PBEsol gives a neutral Ga vacancy ($\mathrm{V_{Ga}}$) (site 6 of 6) in Ga$_{6}$PSb$_{5}$ in P3m1, trigonal (36-atom cell, μ$_{i}$ = μ$_{i}$(pure element)) (remark: doubtful) a defect formation energy of 1.55 eV.

LDA gives Ca$_{2}$Ag$_{4}$ZnGa$_{3}$ in C222, orthorhombic a DOS near E$_{F}$ (about ±0.4 eV) of 0.467 states/eV per atom.

PBEsol gives Cl substituting for Se in RuAsSe in P21/c (1 in 12) a calculated energy separation between the highest filled and lowest empty states of 0.000 eV.

r2SCAN+rVV10 predicts that W$_{2}$N$_{3}$ in Cm, monoclinic (remark: doubtful: the average over energy may be far from the value at the Fermi level itself, and can even change the other way) has a DOS near E$_{F}$ (about ±0.4 eV) of 0.080 states/eV per atom.